Computed values

We ran r2SCAN+SOC on the point defect Zr_Na in elemental sodium [Im-3m] (1 out of 32) (remark: doubtful) and found that its substitutional energy is 3.4 eV.

We ran vdW-DF-cx on the (100) surface of BaZnTiSe4 [P4/nbm] (8.1 Å film) and found that its E_vac − E_CBM is 4.0 eV.

We ran r2SCAN on a neutral Fe vacancy in CaFe2Al3 [Cmcm] (24-atom cell) and found that its D(E) averaged from about 0.4 eV below to about 0.4 eV above EF is 0.550 states/eV per atom, its spin polarization near the Fermi level is -23.20 %, its cell spin magnetic moment is 14.46 μB and its largest atomic spin magnetic moment is 2.312 μB.

We ran PBEsol on barium scandium copper selenide (BaScCuSe3) [P2_1/m] and found that its calculated energy gap is 0.3 eV.

When Nb substituting for Ta in Ta3W2Mo3 [R-3m] (1 in 12) is calculated with r2SCAN, the D(E) averaged from about 0.4 eV below to about 0.4 eV above EF is 0.541 states/eV per atom.

When a neutral In vacancy (site 5 of 6) in In6GaAlP8 [R3m] (48-atom cell) is calculated with OFR2, the calculated electronic gap between occupied and empty levels is 0.000 eV.

When the neutral point defect Ga_Pt in Rh-Pt-Ga compound Rh6PtGa [C2/m] (32-atom supercell, referenced to the pure elements) is calculated with PET-OMAD-S (machine-learned potential), the E_form is -1.3 eV.

When the (001) face of niobium manganese phosphide (NbMn4P2) [P4_2/mnm] (9.0 Å thin film) is calculated with HSE06 (remark: doubtful: it includes the strain energy of another functional's geometry), the surface energy per unit area is 2.8 J/m2.